* wurtzite GaN, (Be_Ga + P_N) complex, net charge +1 e: r2SCAN meta-GGA (remark: such values missed their lab check, which had only other elements) initial-state Ga 2p core-level binding energy shift relative to the pristine crystal for an atom 3.7 Å from the defect center 0.28 eV, initial-state Ga 2p core-level binding energy shift relative to the pristine crystal for an atom 3.8 Å from the defect center 1.35 eV